Computed values

asymmetrical tilt boundary (0 1 -1)/(1 5 -6) in face-centered cubic iridium, tilt axis [111], misorientation 8.9°; r2SCAN + Landauer transport (remark: this method missed its lab check); RA: 0.290 fΩ m²; mean electron reflectance with the (0 1 -1) grain as the incident side: 36.5 %; mean electron reflectance with the (1 5 -6) grain as the incident side: 37.3 %; Landauer G/A: 1.272 ×10¹⁵ S/m²